With HSE with spin-orbit coupling, exact exchange interpolated by composition, we obtain for the GaIn$_3$As$_3$P structure under an imposed strain of −1% an intervalley separation from Γ to the lowest X or L valley of 0.483 eV.
With HSE with spin-orbit coupling, exact exchange interpolated by composition, we obtain for the GaSb structure under an imposed strain of +1.6% an intervalley separation from Γ to the lowest X or L valley of 0.261 eV.